(100)-oriented Ir3Pb3O11 surface (Pn-3) / r2SCAN / specific surface energy: 0.82 J m-2